Simulation summary

At the rev-vdW-DF2 level, the reaction Rh(MeCp)(chd)* + O* → Rh(cyclo[CH2CHCHCHCHCH])(MeCp)* + OH* on Rh(111) precovered with 7.6 O per nm² (1.57 nm² cell, chd: 1,3-cyclohexadiene) (remark: the layer has a lower arrangement that the search missed; the layer rearranges into a higher form than its reference, and a lower one may exist; the search may have missed a lower arrangement of the layer) shows a stretched C-H bond length in the TS geometry (bond breaking) of 1.34 angstrom, a H-O separation at the saddle point for the nascent bond of 1.23 angstrom, an absolute value of the transition-state imaginary frequency, frozen slab of 1229 cm⁻¹, a transition-state net Bader charge of the adsorbate of 0.06 e and a ΔZPE‡ (forward) of -0.14 eV.